Simulation summary

* trigonal Ni2Ir intermetallic (#164): DFT (r2SCAN) density of states at the Fermi energy including spin-orbit interaction 1.15 per eV per atom, cohesion energy calculated with SO coupling 5.13 eV per atom
* tetragonal SrNiIrAs2 (strontium nickel iridium arsenide) (#119): DFT (r2SCAN) density of states at the Fermi energy including spin-orbit interaction 0.58 per eV per atom
* SrAg5Sn7 (Imm2): DFT (r2SCAN) density of states at the Fermi energy including spin-orbit interaction 0.35 per eV per atom
* hexagonal Pt2Au7 intermetallic (#189): DFT (r2SCAN) density of states at the Fermi energy including spin-orbit interaction 0.40 per eV per atom
* Sc5AuGa2 (I4/mcm): DFT (r2SCAN) density of states at the Fermi energy including spin-orbit interaction 0.83 per eV per atom
* orthorhombic Mg5HfIr6 intermetallic (#65): DFT (r2SCAN) density of states at the Fermi energy including spin-orbit interaction 0.39 per eV per atom, cohesion energy calculated with SO coupling 4.93 eV per atom
* Ta4RuRh5 (P-1): DFT (r2SCAN) density of states at the Fermi energy including spin-orbit interaction 0.71 per eV per atom, cohesion energy calculated with SO coupling 6.77 eV per atom
* monoclinic YAu6Ga intermetallic (#12): DFT (r2SCAN) density of states at the Fermi energy including spin-orbit interaction 0.29 per eV per atom